Computed values

| Compound | Symmetry | System | Theory | Result |
|---|---|---|---|---|
| Sc2GaN3 | P-3m1 | -1.6% uniaxial strain along [11-20] | PBEsol | lattice constant a 3.130 Å; c 7.524 Å; crystallographic density Dx 5.306 g cm⁻³; average nearest-neighbor distance ⟨dNN⟩ 2.164 Å; shortest N nearest-neighbour distance 2.127 Å; longest N bond length in the first coordination shell 2.240 Å |
| YSc6InN8 | Cmmm | - | PET-OMAD-S (machine-learned potential) | lowest zone-centre optic mode frequency (negative when imaginary) 130.9 cm^-1 |
| Hf2Rh | I4/mcm | - | PBEsol | lowest zone-centre optic mode frequency (negative when imaginary) 72.52 cm^-1 |
| lithium aluminum disulfide | P3m1 | under biaxial strain of +1.5% in the (0001) plane | PBEsol | total energy per atom referenced to zero strain 2.667 meV/atom; average of the two in-plane principal stresses (tension taken as positive) 1.539 GPa |
| PtNiGe2 | Pmc21 | under uniaxial strain of -1.2% in the [010] direction | r²SCAN | DOS near EF (about ±0.2 eV) 0.249 states/eV per atom |
| α-silicon nitride | - | under biaxial strain of +0.8% in the (0001) plane | LDA | orientationally averaged effective hole mass (harmonic average) 1.317 m₀; total energy per atom referenced to zero strain 1.922 meV/atom; average of the two in-plane principal stresses (tension taken as positive) 3.861 GPa |
| MgNi3O4 | R-3m | +2.4% biaxial strain in the (11-20) plane | PET-OMat-S (machine-learned potential) | total energy per atom referenced to zero strain 11.36 meV/atom; average of the two in-plane principal stresses (tension taken as positive) 8.100 GPa |
| Sr2IrPdO6 | I4/m | - | PET-OMat-S (machine-learned potential) | lowest zone-centre optic mode frequency (negative when imaginary) -83.79 cm^-1 |